Ti2PtAl3 in Cmmm, (010) surface, 12.0 Å film
functional: rMS-RPBEl
density of states within about 0.2 eV of the Fermi energy: 0.772 states/eV per atom

zinc-blende GaP in F-43m, Co substituting for Ga, 1 in 27
functional: PBEsol
remark: doubtful
substitutional energy: 1.3 eV

(100)-oriented BaMgAsH surface in P4/nmm, d_slab = 11.0 Å
functional: PBEsol
theoretical minimum direct energy gap: 1.339 eV

HfCo4Ge6 in I-42m, substitutional zinc impurity at the germanium site (site 1 of 2), on 1 of 18 sublattice sites
functional: GAM
density of states within about 0.4 eV of the Fermi energy: 0.505 states/eV per atom

CoAl2 in P4/mmm, substitutional lead impurity at the aluminum site, on 1 of 16 sublattice sites
functional: PBEsol
substitutional energy: 2.0 eV

(100)-oriented ZrCoBC surface in P4/nmm, d_slab = 5.0 Å
functional: vdW-DF3-opt1
remark: doubtful: it includes the strain energy of another functional's geometry
surface energy per unit area: 3.2 J/m^2

Nb2CSb in R-3m, substitutional tin impurity at the antimony site, on 1 of 13 sublattice sites
functional: r²SCAN
density of states within about 0.4 eV of the Fermi energy: 0.627 states/eV per atom

Ti2Ir9Ni in P4/mmm, neutral N interstitial, 48-atom cell
functional: HSE06
density of states within about 0.4 eV of the Fermi energy: 0.601 states/eV per atom

Zr2TiPt9 in P-3m1
functional: r²SCAN
average volume per atom: 16 Å^3/atom

(001)-oriented anticotunnite Li2O surface, d_slab = 14.6 Å
functional: WC
IP: 3.9 eV

(100)-oriented MgNiSi surface in P4/nmm, d_slab = 9.6 Å
functional: PBEsol
density of states within about 0.2 eV of the Fermi energy: 0.576 states/eV per atom

CoI3 in R-3, ultrathin sheet, 3-layer
functional: HSE06
theoretical VBM–CBM gap: 1.7 eV